Computed values

compound & space group & case & functional & median free path (heat carriers) [nm] & median speed (heat carriers) [km/s] & median lifetime (heat carriers) [ps] \\
\hline
CdSb₂Si & I4̄2d & evaluated at temperature T = 300 K & r²SCAN+rVV10 & 170 & 1.9 & 77 \\
GaMgO₄Rh & P4₁22 & evaluated at temperature T = 600 K & r2SCAN & 85 & 3.9 & 18 \\
Fe₂O₅Sr₃ & Immm & evaluated at temperature T = 300 K & r²SCAN+U & 21 & 3.3 & 5.7 \\
Zn2Ti3O8 & P4332 & at 600 K & r2SCAN & 54 & 3.6 & 14 \\